First-principles data

V(CO$_3$)$_2$ (P2$_1$/c), (1 0 $\bar{4}$) slab, top layer O, then O and O, from the bulk band edges by r2SCAN+U -> ionization potential 8.05 eV
Cs$_2$DyCl$_5$ (Pnma), (1 0 0) slab, top layer 2 Cl, then Cs, Cl, Dy and Cs, from the bulk band edges by r2SCAN+rVV10 (remark: 4f levels left out) -> electron affinity 2.04 eV
Ba$_3$ThSe$_5$S$_2$ (Imm2), Cl at the S position by r2SCAN+rVV10 with HSE06 band edges -> transition level above valence band (+1/0) 0.80 eV, transition level below conduction band (+1/0) 1.69 eV, transition level above valence band (0/-1) 0.86 eV, transition level below conduction band (0/-1) 1.62 eV
Cu$_2$ZnSnSe$_3$S (P1), Zn vacancy by r2SCAN with HSE06 band edges -> transition level above valence band (0/-1) 0.03 eV, transition level below conduction band (0/-1) 0.87 eV, transition level above valence band (-1/-2) 0.13 eV, transition level below conduction band (-1/-2) 0.78 eV
InGaZnO4 (P2/m), F on O's site next to interstitial H, an ordered alloy by r2SCAN -> binding energy (positive if they attract) (F_O(+1) + H_i(+1) → F_O–H_i(+2)) -0.11 eV
AgCd$_2$AlS$_4$ (I$\bar{4}$2m), Dy at the Cd position, in the growth that favours it most by r2SCAN with HSE06 band edges -> formation energy with Fermi level in mid gap 0.87 eV
HfAl$_2$Ge (I4/mmm), (1 0 1) slab, top layer Ge, then Al by r2SCAN -> work function 4.38 eV
eta2-CuAl (C2/m), dilute Mg solute by r2SCAN (remark: it replaces Al) -> heat of solution at saturation 0.29 eV, change of volume 3.7 Å³ per solute atom